Calculations on the reaction NH2* + BuNH2 → C4H10N* + NH3 (BuNH2 = butylamine) on a-Si3N4 with 4.3 NH2/nm² and 4.3 NH/nm² (lateral cell area: 1.16 nm²) with r2SCAN+rVV10 (remark: its edge-sharing tetrahedra may be unusually reactive; one patch of a glass that a learned potential made; the slab has a lower form) yield a length of the new Si-N bond in the product of 1.72 Å.

Calculations on the etch step (*Si)3SiF + NH3(g) → (*Si)3Si(NH2) + HF(g) (NH3 replacing F) on F-terminated Si(111) (one F per surface Si atom) (periodic slab with a lateral area of 1.15 nm²) with r2SCAN+rVV10 yield a length of the new Si-N bond in the product of 1.71 Å.